Calculated properties

methylated amorphous SiO2 with 2.8 Si-CH3/nm² and 1.4 OH/nm² (model of SiOCH), reaction Ru(chd)(CO)3 → Ru(chd)(CO)2* + CO (Ru(chd)(CO)3 = tricarbonyl(1,3-cyclohexadiene)ruthenium) at a full inhibitor layer of bis(dimethylamino)dimethylsilane (bound by SiMe2(NMe2)2 + H* → SiC4H12N* + C2H7N; 0.7 per nm²), 1.45 nm² supercell, gas pressure 10 Pa by transition-state theory on rev-vdW-DF2//r²SCAN+rVV10 (remark: not checked against measurements; a spectator ligand has slipped on or left its metal; from a constrained structure, not a true saddle; one patch of a glass that a learned potential made; the constraint may raise the top; the slab may have a lower form; the true top may be higher; with estimated vibrations) => log10 k_fwd (k_fwd in s⁻¹, adsorbed reactant) at 250 °C -11.0